formula, space group, method, result
Sr3CoNbN4, #2, r2SCAN, site magnetic moment (max.) 1.41 μB; magnetisation μ0M 0.00 T; spin polarization ratio at the Fermi energy (absolute value) 44 %
Li3In3Sn5, R3m, r²SCAN+rVV10, ρ_calc 5.38 g/cm3; energy relative to competing phases 11 meV atom⁻¹; E_coh 2.95 eV atom⁻¹; density of states at the Fermi level 0.04 per eV per atom